Computed values

At the optB88-vdW//rev-vdW-DF2 level, the reaction Al(CH3CH(CH2)CH3)* → Al* + CH3CH(CH2)CH3* on Al-terminated γ-TiAl(110) (remark: this method puts whole depositions too far uphill) shows a ΔE_r (each adsorbed species calculated separately) of 1.06 eV.
According to RPBE//rev-vdW-DF2, N–Si bond cleavage in adsorbed SiN on Mo(110), leaving N* and Si* (remark: not checked against measurements) has a ΔE_r (each adsorbed species calculated separately) of -0.49 eV.
At the ωB97M-V//r2SCAN+rVV10 level, the reaction Mo(CO)6 → Mo(CO)5* + CO at a full inhibitor layer of trimethoxy(phenyl)silane (bound by SiPh(OMe)3 + H* → SiC8H11O2* + CH4O; 2.1 per nm²) on amorphous SiO2 with 4.1 OH per nm² (1.45 nm² cell) (remark: not checked against measurements; one patch of a glass that a learned potential made; the slab has a lower form) shows a ΔE, separated reactants → adsorbed products of 0.90 eV and an overall energy change of reaction from isolated reactants to isolated products of 0.38 eV.
According to RPBE//rev-vdW-DF2, the conversion of Ta(CH3O)3(NH2)* to Ta(CH3OH)(CH3O)2(NH)* on N-terminated ε-TaN(10-11) (remark: this method puts whole depositions too far uphill) has a ΔE_r (each adsorbed species calculated separately) of 0.62 eV.
At the optB88-vdW//rev-vdW-DF2 level, the dissociation of adsorbed CH3CHC(O)CHCCHCHCH into adsorbed CH3CHC(O)CHCCHCHC and H on Ru(0001) (remark: not checked against measurements) shows a ΔE_r (each adsorbed species calculated separately) of -0.29 eV.
At the r2SCAN+rVV10//rev-vdW-DF2 level, the decomposition of adsorbed SiI3OCH(CH2N(CH3)2)(CH3) to adsorbed SiI2OCH(CH2N(CH3)2)(CH3) and adsorbed I over the Ni/Si-terminated (111) surface of NiSi (remark: not checked against measurements) shows a ΔE_r (each adsorbed species calculated separately) of -1.70 eV.
At the optB88-vdW//r2SCAN+rVV10 level, the reaction Hf(NMe2)4 → Hf(NMe2)3* + NMe2* (Hf(NMe2)4 = tetrakis(dimethylamido)hafnium) on bare W(110) (1.13 nm² cell) (remark: not checked against measurements) shows a ΔE, separated reactants → adsorbed products of -3.58 eV.
At the HSE06-D3(BJ)//r2SCAN+rVV10 with a ωB97M-V cluster correction level, the etch step (*Ge)GeCl3 → *GeCl + GeCl2(g) (GeCl2 leaving; once the site has reacted with 2 HCl) on Ge(111), with one Cl on each top Ge atom (1.25 nm² cell) (remark: r2SCAN+rVV10 missed its lab check on desorption; includes the strain of a crowded layer) shows a ΔE_rxn including desorption of the products of -0.14 eV and a ΔE_des of the gaseous product of 0.42 eV.